Relaxed structures from a DFT study of these cases:
- C on O's site with added H near the interface of amorphous HfO2 on amorphous InGaZn4O7
- C on O's site near the interface of amorphous HfO2 on amorphous InGaZn4O7

They can include metastable forms and reference structures, such as a clean host or a free molecule. Learned potentials proposed many of the starting structures, and made any amorphous part.

A periodic cell (CGa11HHf40In11O156Zn44, charge +7), relaxed in HSE06:
264
Lattice="11 0 0 0 11 0 0 0 26.5684" pbc="T T T"
O 4.37 8.55 0.169
O 2.918 6.427 0.647
O 10.941 7.139 0.568
In 1.429 2.543 0.94
O 9.706 9.51 0.871
O 6.719 8.947 1.04
O 1.915 9.986 1.14
Zn 7.337 7.095 1.178
O 6.156 5.554 1.322
Zn 0.064 10.815 1.251
Zn 5.881 1.821 1.532
O 1.176 4.484 1.488
Zn 2.891 8.315 1.513
O 5.203 10.986 1.59
In 7.958 10.478 1.654
Zn 4.391 5.95 2.015
O 10.823 1.579 2.102
Zn 3.343 0.087 2.171
O 7.789 1.431 2.242
Zn 10.131 7.843 2.236
O 2.587 1.834 2.505
O 5.299 3.301 2.577
O 8.829 4.113 2.728
Zn 5.53 9.089 2.684
Ga 9.236 2.361 2.83
Zn 6.86 4.383 2.757
O 8.387 7.238 2.837
O 4.2 7.756 2.901
Zn 1.409 5.155 3.253
O 3.386 5.396 3.638
O 7.025 9.965 3.649
O 0.044 6.468 3.683
Zn 0.933 1.847 3.787
In 3.683 3.207 3.786
O 10.27 9.152 3.891
O 3.939 10.496 3.987
In 8.982 5.682 4.176
Zn 5.709 0.218 4.434
O 9.886 1.845 4.546
O 1.678 3.513 4.465
O 2.141 8.298 4.55
Zn 8.2 8.683 4.523
Ga 3.571 7.003 4.637
O 7.025 4.87 4.672
Zn 10.127 10.912 4.71
Ga 0.359 7.907 4.792
O 4.984 2.048 5.037
O 1.236 0.266 5.085
Ga 2.678 9.974 5.158
Zn 6.322 3.351 5.532
O 8.233 7.163 5.721
O 4.996 7.346 5.738
O 9.99 4.915 5.9
Zn 0.982 4.638 5.955
O 8.842 10.339 6.047
Zn 9.507 3.028 6.13
Zn 6.472 6.118 6.138
O 2.324 6.027 6.334
O 5.933 10.83 6.444
O 0.042 7.88 6.591
Ga 1.143 1.291 6.652
Zn 4.617 1.349 6.789
O 7.704 2.384 6.758
Zn 5.313 8.945 6.757
Ga 7.657 0.475 6.861
O 3.211 9.422 6.866
O 0.403 2.916 6.955
O 5.3 4.431 6.973
In 9.405 6.489 7.343
Zn 10.098 9.489 7.302
O 2.814 1.074 7.388
Zn 3.65 5.228 7.524
Zn 1.907 7.564 7.582
O 0.152 0.129 7.708
O 7.551 5.488 8.055
O 6.29 8.281 8.409
Ga 2.561 10.376 8.389
In 6.557 3.6 8.469
O 5.148 1.995 8.598
O 7.77 0.197 8.658
Zn 0.577 3.806 8.739
O 10.656 5.523 8.748
O 9.363 8.321 8.735
O 3.497 6.779 8.931
O 2.539 4.067 9.019
O 1.509 8.939 8.969
Zn 3.24 2.274 9.237
Zn 5.757 0.359 9.352
Ga 0.152 0.814 9.421
Zn 4.569 8.292 9.437
O 4.129 10.183 9.548
In 6.628 6.383 9.677
In 7.711 9.271 9.738
O 1.966 0.704 9.76
O 10.59 2.482 9.797
In 10.847 8.823 10.244
Zn 8.261 1.312 10.255
O 5.304 4.795 10.279
O 7.338 3.073 10.435
In 3.286 5.427 10.504
Ga 10.207 5.83 10.457
O 10.127 10.764 10.466
O 8.37 6.079 10.882
O 5.985 7.987 10.928
O 6.839 10.884 10.886
O 0.463 7.042 11.162
O 3.815 1.957 11.259
In 3.18 10.907 11.32
Zn 5.52 3.091 11.438
O 8.887 8.809 11.484
Zn 10.667 2.554 11.741
Zn 8.358 4.219 11.708
O 10.374 4.479 11.731
O 8.982 1.571 12.123
Zn 2.04 7.97 12.117
O 1.581 9.828 12.05
O 2.228 4.693 12.232
O 3.719 6.949 12.2
Zn 9.309 10.495 12.343
Zn 2.568 2.796 12.443
Zn 8.305 7.304 12.48
Ga 5.144 8.058 12.574
Zn 6.106 10.826 12.591
O 4.486 9.868 12.811
Zn 0.473 5.66 12.923
O 5.937 1.797 13.018
O 0.905 1.814 13.061
Ga 7.772 1.613 13.445
O 4.954 4.239 13.419
O 8.201 4.727 13.598
Zn 3.404 5.467 13.618
O 6.548 7.335 13.623
O 9.833 6.795 13.655
Zn 1 10.825 13.692
O 7.672 10.791 13.847
Zn 6.416 5.291 13.891
O 1.546 7.285 13.859
O 10.199 10.05 14.095
Zn 10.87 8.271 14.277
O 2.983 2.509 14.427
Hf 4.932 2.582 14.75
O 9.415 2.389 14.761
O 0.097 4.636 14.84
O 7.257 2.658 14.933
Zn 4.16 10.321 14.906
Hf 0.975 2.617 15.013
O 4.548 8.343 14.995
O 2.229 10.005 15.082
Hf 9.08 5.768 15.185
C 8.442 2.932 15.345
H 0.673 5.109 15.458
O 3.044 5.809 15.542
Hf 2.616 7.809 15.536
Hf 8.619 10.129 15.597
O 8.582 7.965 15.709
O 7.089 5.781 15.824
Hf 6.376 7.745 15.762
O 5.068 0.788 15.867
O 0.552 0.985 15.88
O 0.672 8.131 16.164
O 8.577 3.714 16.341
O 5.046 3.853 16.278
O 6.745 9.611 16.462
O 8.01 0.838 16.642
O 1.826 3.357 16.715
O 10.025 9.931 16.986
Hf 1.234 10.353 16.976
O 9.857 5.959 17.091
Hf 3.335 4.617 17.208
O 5.347 6.905 17.285
O 2.884 8.84 17.332
Hf 6.157 0.274 17.559
Hf 10.287 7.878 17.563
Hf 6.549 4.807 17.682
O 2.224 0.719 17.957
Hf 8.933 2.102 18.047
O 10.411 3.496 18.16
O 2.826 6.237 18.307
O 10.504 0.913 18.529
Hf 1.122 2.251 18.497
O 7.298 3.148 18.578
Hf 4.145 7.864 18.566
O 4.868 4.496 18.681
O 5.084 9.891 18.669
O 7.791 5.872 18.838
O 8.715 8.473 18.751
O 0.425 9.257 18.77
O 7.865 0.522 19.112
O 2.472 3.784 19.112
Hf 9.776 5.231 19.106
O 5.255 1.554 19.173
O 0.203 6.704 19.164
Hf 9.551 10.277 19.405
O 5.672 7.443 19.929
Hf 1.867 5.613 20.121
Hf 4.226 3.231 20.183
O 9.108 2.542 20.316
Hf 7.713 7.616 20.323
O 2.534 10.415 20.348
Hf 4.488 10.944 20.342
O 2.927 7.584 20.431
O 1.069 1.94 20.504
O 0.167 4.514 20.467
Hf 7.167 2.028 20.636
Hf 1.274 8.902 20.586
O 9.03 6.25 20.968
O 10.89 10.445 21
O 5.944 3.563 21.128
O 8.624 9.387 21.052
O 3.47 4.876 21.247
O 6.272 0.367 21.316
O 3.605 1.576 21.302
Hf 10.618 2.859 21.597
Hf 4.78 7.429 21.773
O 4.656 9.495 21.824
Hf 1.804 0.639 21.957
O 10.963 8 22.04
O 6.765 8.12 22.225
O 1.365 5.982 22.278
O 7.586 2.415 22.641
O 5.834 5.934 22.608
O 1.804 9.561 22.568
O 10.916 1.174 22.827
Hf 9.995 6.16 22.765
Hf 9.89 9.787 22.76
O 1.589 3.127 22.925
Hf 6.331 10.11 22.901
O 10.195 4.158 23.032
Hf 6.459 4.1 23.129
Hf 2.782 4.639 23.184
O 3.542 7.21 23.352
O 8.226 10.752 23.446
Hf 1.538 7.757 23.502
O 8.175 5.466 23.625
O 4.522 3.53 23.662
O 8.988 8.041 23.667
O 2.269 0.796 23.992
O 5.688 0.589 24.199
Hf 7.087 7.126 24.166
Hf 0.563 2.253 24.604
O 0.006 6.727 24.585
O 5.933 8.851 24.566
O 10.967 9.566 24.577
Hf 7.735 1.408 24.656
Hf 4.063 1.911 24.949
Zn 9.184 4.023 24.859
O 2.429 5.644 24.88
O 9.561 1.989 24.954
O 7.217 3.458 25.001
O 5.618 6.027 25.21
O 2.24 8.41 25.262
Hf 3.919 7.084 25.501
Hf 1.949 10.384 25.541
O 2.391 2.852 25.637
O 0.013 4.02 25.658
Hf 9.893 8.16 25.711
O 3.764 0.098 25.926
O 8.161 7.212 25.939
O 7.349 0.237 26.249
O 0.736 0.889 26.204
Hf 5.574 10.109 26.249
Zn 5.973 4.37 26.341
O 5.171 2.575 26.394
Hf 1.049 5.62 26.417

A periodic cell (CGa11HHf40In11O156Zn44, charge +7), relaxed in HSE06:
264
Lattice="11 0 0 0 11 0 0 0 26.5684" pbc="T T T"
O 4.422 8.521 0.166
O 2.938 6.436 0.629
O 10.953 7.18 0.575
In 1.441 2.584 0.943
O 9.726 9.554 0.882
O 6.721 8.973 1.105
O 1.952 10.014 1.109
Zn 7.361 7.127 1.187
Zn 0.098 10.851 1.236
O 6.161 5.601 1.323
O 1.18 4.524 1.486
Zn 2.915 8.337 1.499
O 5.198 0.024 1.598
Zn 5.883 1.852 1.555
In 7.98 10.493 1.694
Zn 4.395 5.978 2.032
O 10.836 1.611 2.093
Zn 3.342 0.107 2.187
O 7.8 1.457 2.229
Zn 10.144 7.863 2.255
O 2.597 1.861 2.504
O 5.308 3.341 2.586
O 8.839 4.137 2.728
Ga 9.248 2.385 2.829
Zn 6.872 4.42 2.759
O 8.4 7.256 2.843
Zn 5.539 9.084 2.759
O 4.185 7.774 2.912
Zn 1.409 5.177 3.256
O 3.387 5.412 3.64
O 0.047 6.489 3.693
O 7.037 9.991 3.671
Zn 0.936 1.865 3.788
In 3.686 3.232 3.793
O 10.271 9.171 3.905
O 3.944 10.501 3.986
In 8.987 5.706 4.189
Zn 5.707 0.241 4.441
O 9.892 1.857 4.542
O 1.677 3.534 4.457
O 2.135 8.316 4.556
Zn 8.215 8.726 4.583
O 7.035 4.884 4.673
Ga 3.546 7.001 4.676
Zn 10.14 10.928 4.742
Ga 0.357 7.925 4.81
O 4.978 2.061 5.038
O 1.246 0.285 5.084
Ga 2.683 9.986 5.165
Zn 6.326 3.358 5.517
O 8.234 7.175 5.736
O 5.005 7.364 5.728
O 9.993 4.931 5.909
Zn 0.985 4.659 5.951
Zn 9.516 3.039 6.134
Zn 6.473 6.131 6.143
O 8.842 10.328 6.059
O 2.344 6.05 6.311
O 5.929 10.826 6.428
O 0.037 7.885 6.606
Ga 1.145 1.309 6.655
O 7.71 2.376 6.742
Zn 4.622 1.339 6.792
Zn 5.309 8.945 6.781
Ga 7.647 0.462 6.873
O 0.418 2.942 6.946
O 3.216 9.429 6.868
O 5.318 4.451 6.957
Zn 10.104 9.494 7.347
O 2.812 1.075 7.391
In 9.405 6.503 7.366
Zn 3.658 5.23 7.519
Zn 1.898 7.572 7.604
O 0.106 0.176 7.688
O 7.569 5.49 8.072
In 6.587 3.583 8.429
O 6.287 8.266 8.425
Ga 2.568 10.379 8.394
O 5.154 1.996 8.582
O 7.718 0.173 8.664
Zn 0.599 3.837 8.736
O 10.67 5.549 8.764
O 9.356 8.33 8.776
O 3.477 6.796 8.913
O 1.462 8.977 8.948
O 2.568 4.072 8.99
Zn 3.247 2.267 9.224
Zn 5.751 0.386 9.412
Ga 0.14 0.836 9.41
Zn 4.569 8.291 9.464
O 4.125 10.182 9.547
In 6.634 6.376 9.694
O 1.951 0.7 9.762
O 10.634 2.518 9.791
In 7.691 9.269 9.767
Zn 8.304 1.242 10.294
O 5.316 4.782 10.26
In 10.841 8.896 10.299
O 7.365 3.008 10.35
O 10.054 10.822 10.441
In 3.304 5.441 10.486
Ga 10.217 5.859 10.476
O 8.358 6.034 10.93
O 6.847 10.883 10.933
O 5.946 7.957 10.95
O 3.865 1.906 11.222
O 0.376 7.099 11.198
In 3.151 10.87 11.322
Zn 5.548 3.086 11.373
O 8.876 8.841 11.534
Zn 8.414 4.12 11.582
Zn 10.726 2.544 11.737
O 10.387 4.48 11.713
O 1.537 9.778 12.022
O 9.054 1.599 12.177
O 2.253 4.659 12.165
O 3.651 6.953 12.187
Zn 1.936 7.907 12.177
Zn 2.556 2.76 12.318
Zn 9.192 10.54 12.439
Zn 8.318 7.311 12.479
Ga 5.098 8.03 12.62
Zn 6.177 10.954 12.686
O 4.551 9.909 12.75
O 0.966 1.72 12.985
O 6.035 1.944 12.99
Zn 0.521 5.452 13.018
O 4.998 4.297 13.382
Ga 7.864 1.958 13.494
O 6.596 7.23 13.539
O 8.116 3.999 13.582
Zn 3.424 5.428 13.582
Zn 0.883 10.736 13.696
Zn 6.572 5.206 13.814
O 9.572 6.54 13.831
O 7.717 0.025 13.922
O 1.356 7.125 13.866
O 10.107 9.908 14.129
O 2.999 2.644 14.292
Zn 10.652 8.083 14.344
O 0.001 4.218 14.617
Hf 4.919 2.639 14.656
Zn 4.078 10.172 14.703
O 4.517 8.15 14.774
Hf 1.092 2.557 14.953
O 2.185 9.815 14.976
Hf 9.298 5.143 15.154
O 9.145 2.096 15.298
O 6.976 2.335 15.323
O 3.058 5.739 15.506
Hf 2.553 7.712 15.469
O 4.769 0.745 15.639
Hf 6.462 7.667 15.612
O 0.617 0.823 15.678
O 7.22 5.685 15.688
Hf 8.537 10.2 15.663
C 8.109 2.632 15.774
O 8.496 8.177 15.819
O 6.481 9.637 16.141
O 0.634 8.09 16.183
O 5.036 3.849 16.256
O 1.918 3.198 16.71
O 8.228 3.555 16.672
Hf 1.195 10.261 16.874
O 9.792 5.867 16.979
O 10.015 9.931 17.011
O 7.767 0.636 17.178
Hf 3.33 4.562 17.158
O 5.501 6.833 17.227
O 2.957 8.747 17.219
Hf 5.769 0.177 17.276
Hf 10.174 7.803 17.489
Hf 6.541 4.908 17.588
O 2.207 0.602 17.887
O 10.472 3.445 18.103
Hf 8.975 2.076 18.305
O 2.873 6.219 18.25
O 10.56 0.888 18.43
Hf 1.189 2.185 18.457
Hf 4.203 7.808 18.487
H 6.234 2.437 18.63
O 4.891 4.507 18.649
O 5.033 9.831 18.628
O 8.667 8.469 18.744
O 7.05 2.997 18.782
O 7.838 5.742 18.829
O 0.44 9.171 18.77
O 5.066 1.507 18.87
O 2.487 3.784 19.095
Hf 9.804 5.124 19.146
O 0.189 6.62 19.058
Hf 9.643 10.229 19.403
O 8.379 0.766 19.77
O 5.715 7.43 19.899
Hf 1.903 5.661 20.043
Hf 4.241 3.311 20.183
Hf 4.486 0.005 20.256
O 9.108 3.169 20.258
Hf 7.756 7.616 20.344
O 2.545 10.475 20.331
O 2.982 7.625 20.358
O 1.024 1.95 20.477
O 0.287 4.553 20.486
Hf 1.333 8.94 20.575
Hf 7.336 2.157 20.916
O 9.076 6.265 20.978
O 10.961 10.473 21.004
O 8.74 9.308 21.059
O 3.597 1.638 21.217
O 3.493 4.92 21.217
O 6.214 0.528 21.281
O 5.92 3.546 21.267
Hf 10.675 2.979 21.614
Hf 4.814 7.513 21.734
O 4.683 9.57 21.76
Hf 1.804 0.687 21.934
O 0.009 8.058 22.052
O 6.779 8.232 22.207
O 1.408 6.058 22.256
O 5.912 6.024 22.556
O 1.883 9.602 22.574
Hf 9.906 9.844 22.744
O 10.912 1.239 22.811
O 7.79 2.607 22.762
Hf 10.019 6.239 22.782
O 1.595 3.17 22.886
Hf 6.303 10.235 22.879
O 10.255 4.25 23.065
Hf 6.449 4.233 23.223
Hf 2.775 4.7 23.153
O 3.594 7.236 23.328
O 8.221 10.853 23.377
Hf 1.579 7.804 23.496
O 4.515 3.632 23.705
O 8.206 5.551 23.672
O 9.015 8.115 23.671
O 2.278 0.861 23.973
O 5.734 0.774 24.116
Hf 7.119 7.238 24.148
O 5.96 8.968 24.543
Hf 0.583 2.29 24.606
O 0.035 6.792 24.595
O 0.001 9.622 24.574
Hf 7.761 1.451 24.72
Zn 9.206 4.073 24.87
O 2.428 5.692 24.855
Hf 4.088 1.969 24.952
O 9.592 2.02 24.998
O 7.247 3.515 25.068
O 5.662 6.039 25.141
O 2.299 8.446 25.256
Hf 3.941 7.081 25.483
Hf 1.98 10.423 25.505
O 2.402 2.895 25.638
O 0.036 4.06 25.659
Hf 9.922 8.223 25.721
O 3.818 0.107 25.86
O 8.16 7.329 25.94
O 7.366 0.226 26.247
O 0.776 0.922 26.198
Hf 5.591 10.104 26.312
O 5.184 2.608 26.411
Zn 5.999 4.403 26.376
Hf 1.062 5.662 26.416

A periodic cell (CGa11HHf40In11O156Zn44, charge +5), relaxed in HSE06:
264
Lattice="11 0 0 0 11 0 0 0 26.5684" pbc="T T T"
O 4.412 8.654 0.091
O 10.991 7.201 0.547
O 2.977 6.512 0.601
O 9.72 9.561 0.846
In 1.404 2.627 0.873
O 6.777 9.004 0.919
Zn 7.35 7.136 1.118
O 1.923 10.078 1.082
Zn 0.063 10.906 1.132
O 6.165 5.593 1.295
Zn 5.878 1.872 1.45
Zn 2.896 8.41 1.374
O 5.212 0.03 1.523
O 1.293 4.574 1.486
In 7.968 10.547 1.585
Zn 4.384 5.981 1.941
Zn 3.347 0.162 2.091
O 10.813 1.647 2.058
O 7.772 1.482 2.235
Zn 10.142 7.903 2.201
O 2.566 1.897 2.461
O 5.276 3.333 2.533
Zn 5.554 9.188 2.509
O 8.818 4.152 2.712
Zn 6.842 4.408 2.723
Ga 9.231 2.4 2.803
O 8.396 7.275 2.809
O 4.229 7.851 2.784
Zn 1.43 5.214 3.268
O 3.411 5.487 3.634
O 7.032 9.993 3.588
Zn 0.936 1.88 3.739
O 0.037 6.49 3.699
In 3.672 3.246 3.751
O 10.271 9.167 3.901
O 3.917 10.556 3.925
In 8.963 5.712 4.156
Zn 5.702 0.223 4.394
O 9.88 1.869 4.518
O 1.676 3.55 4.456
Ga 3.678 7.164 4.466
Zn 8.174 8.683 4.46
O 6.995 4.883 4.648
O 2.156 8.32 4.581
Zn 10.1 10.934 4.693
Ga 0.362 7.925 4.805
O 4.957 2.079 5.02
O 1.229 0.308 5.064
Ga 2.684 10.032 5.124
Zn 6.295 3.37 5.535
O 8.186 7.185 5.712
O 4.991 7.41 5.7
O 9.92 4.916 5.893
Zn 0.906 4.61 5.964
Zn 9.457 3.024 6.115
Zn 6.43 6.139 6.098
O 8.832 10.388 6.057
O 5.931 10.852 6.399
O 2.158 5.938 6.533
Ga 1.119 1.307 6.64
O 10.971 7.891 6.592
Zn 4.585 1.328 6.757
O 7.671 2.401 6.762
Zn 5.29 8.981 6.789
O 3.284 9.569 6.82
Ga 7.627 0.492 6.886
O 0.338 2.907 6.968
O 5.297 4.498 6.972
In 9.36 6.492 7.342
Zn 10.041 9.501 7.314
O 2.78 1.146 7.411
Zn 3.615 5.214 7.538
O 0.157 0.123 7.706
Zn 1.758 7.434 7.692
O 7.555 5.494 8.111
O 6.263 8.299 8.448
Ga 2.565 10.393 8.36
O 5.139 2 8.55
In 6.512 3.624 8.49
O 7.726 0.189 8.682
Zn 0.578 3.825 8.746
O 10.675 5.566 8.739
O 9.345 8.351 8.792
O 1.513 8.941 8.911
O 3.496 6.777 8.975
O 2.534 4.039 9.075
Zn 3.257 2.256 9.251
Zn 5.721 0.408 9.415
Ga 0.147 0.842 9.4
Zn 4.537 8.304 9.504
O 4.107 10.196 9.541
In 6.603 6.429 9.7
O 1.949 0.695 9.784
O 10.563 2.492 9.797
In 7.671 9.287 9.809
In 10.896 8.866 10.238
Zn 8.243 1.272 10.333
O 5.335 4.788 10.263
O 7.315 3.012 10.434
O 10.09 10.775 10.422
In 3.31 5.421 10.532
Ga 10.243 5.875 10.459
O 8.383 6.102 10.88
O 6.806 10.93 10.936
O 5.925 7.995 10.992
O 0.404 7.108 11.169
O 3.949 1.871 11.252
In 3.142 10.851 11.339
Zn 8.387 4.226 11.507
Zn 5.54 3.141 11.556
O 8.777 8.848 11.609
Zn 10.727 2.546 11.748
O 10.382 4.473 11.671
O 1.515 9.748 12.011
O 2.257 4.611 12.206
O 3.692 6.915 12.23
Zn 1.969 7.885 12.211
O 9.043 1.511 12.272
Zn 9.483 10.564 12.306
Zn 2.642 2.723 12.363
Zn 8.358 7.216 12.541
Ga 5.106 8.037 12.701
Zn 6.116 10.974 12.684
O 4.473 9.913 12.785
O 1.004 1.712 12.933
H 7.806 9.418 12.986
Zn 0.474 5.389 13.086
O 6.163 1.836 13.232
O 5.019 4.133 13.366
Ga 7.973 2.266 13.54
O 8.067 4.147 13.471
Zn 3.47 5.353 13.596
O 6.582 7.162 13.594
O 7.441 9.931 13.738
O 9.632 6.443 13.825
Zn 0.952 10.706 13.754
Zn 6.459 5.202 13.927
O 1.419 7.065 13.856
O 10.151 9.795 13.991
O 3.093 2.519 14.33
Zn 10.722 7.952 14.395
O 10.951 4.103 14.603
O 4.545 8.187 14.836
Zn 4.019 10.135 14.806
Hf 1.19 2.542 14.945
Hf 5.007 2.464 14.87
O 2.109 9.688 15.024
Hf 9.249 5.068 15.267
C 8.068 2.022 15.474
O 3.087 5.693 15.481
Hf 8.702 9.949 15.511
O 0.711 0.793 15.581
Hf 2.509 7.646 15.559
Hf 6.462 7.712 15.694
O 4.646 0.64 15.81
O 7.167 5.611 15.771
O 8.865 0.99 15.946
O 8.527 7.956 15.875
O 6.807 1.862 16.025
O 8.665 3.18 16.058
O 0.607 7.695 16.223
O 5.013 3.877 16.265
O 6.698 9.716 16.32
O 1.841 3.245 16.74
O 10.171 9.732 16.771
Hf 1.217 10.308 16.991
O 9.65 5.716 17.11
Hf 3.301 4.588 17.179
O 5.422 6.937 17.238
O 2.837 8.806 17.282
Hf 5.929 0.264 17.426
Hf 10.159 7.712 17.58
Hf 6.544 4.901 17.68
Hf 8.992 2.032 17.842
O 2.239 0.689 17.924
O 10.623 0.813 18.191
O 2.819 6.254 18.217
O 7.779 0.432 18.402
O 10.388 3.388 18.436
Hf 1.147 2.215 18.518
O 7.546 3.322 18.543
Hf 4.131 7.869 18.527
O 4.855 4.529 18.642
O 4.956 9.929 18.621
O 8.705 8.622 18.761
O 0.351 9.227 18.787
O 7.68 6.045 18.886
O 5.243 1.638 19.088
O 2.407 3.836 19.133
O 0.116 6.564 19.116
Hf 9.502 5.082 19.329
Hf 9.546 10.423 19.452
O 5.638 7.547 19.901
Hf 1.794 5.656 20.072
Hf 4.228 3.311 20.174
Hf 4.501 0.035 20.311
O 9.149 1.403 20.265
Hf 7.712 7.75 20.297
O 2.538 10.479 20.345
O 2.902 7.618 20.359
O 0.945 2.007 20.51
Hf 7.275 2.192 20.545
Hf 1.271 8.963 20.581
O 8.706 3.829 20.769
O 0.06 4.663 20.763
O 9.059 6.482 20.975
O 10.954 10.493 21.006
O 5.929 3.623 21.113
O 8.591 9.557 21.086
O 6.34 0.48 21.189
O 3.578 1.653 21.232
O 3.496 4.978 21.181
Hf 10.312 2.775 21.477
Hf 4.806 7.539 21.756
O 4.717 9.605 21.786
Hf 1.781 0.717 21.929
O 10.961 8.046 22.048
O 6.788 8.203 22.171
O 1.434 6.056 22.271
Hf 10.233 5.918 22.53
O 7.628 2.443 22.624
O 5.88 6.033 22.591
O 1.828 9.623 22.577
O 10.914 1.215 22.835
Hf 9.919 9.905 22.781
Hf 6.471 10.217 22.792
O 1.831 3.187 22.958
Hf 6.595 4.198 23.028
Hf 2.928 4.735 23.146
O 10.371 3.934 23.176
O 3.557 7.308 23.318
O 8.292 10.939 23.428
O 8.337 5.552 23.496
Hf 1.514 7.824 23.501
O 4.655 3.632 23.644
O 8.892 8.38 23.802
O 2.304 0.87 23.936
O 5.725 0.622 24.145
Hf 7.189 7.199 24.107
Hf 0.57 2.435 24.495
O 10.954 6.748 24.483
O 5.999 8.926 24.481
Hf 7.767 1.535 24.636
O 0.034 9.623 24.575
O 2.457 5.731 24.843
Hf 4.068 1.998 24.862
O 7.278 3.611 24.946
Zn 9.223 4.15 24.912
O 9.576 2.081 25.006
O 5.669 6.147 25.189
O 2.246 8.474 25.26
Hf 3.965 7.181 25.43
Hf 1.952 10.479 25.452
O 2.428 2.927 25.614
O 0.04 4.096 25.748
Hf 9.899 8.198 25.653
O 3.788 0.186 25.859
O 8.232 7.13 25.917
O 0.756 0.983 26.133
Hf 5.605 10.206 26.101
O 7.35 0.348 26.23
O 5.228 2.636 26.306
Zn 5.988 4.458 26.252
Hf 1.105 5.699 26.403
